DFT results

Formula	Space group	Case	Theory	Remark	Workfunction [eV]	measured
bct elemental tin	I4/mmm, #139	(0 0 1) surface plane, 6.7 Å slab	DFT-r2SCAN	doubtful	4.3	Sn (phase not stated): work function = 4.4 eV (value at 0 K)
Ni4PdFe	C2/m, #12	(1 0 0) surface plane, 7.5 Å slab	DFT-PBEsol	-	4.6	-
InAu3Sb2	I4/mmm, #139	(1 0 0) surface plane, 4.0 Å slab	BEEF-vdW	doubtful	4.9	-
CuAg2Mg	-	(100) thin film, thickness ≈ 10 Å, indexed as {110} in the underlying tetragonal cell	vdW-DF	doubtful	3.7	-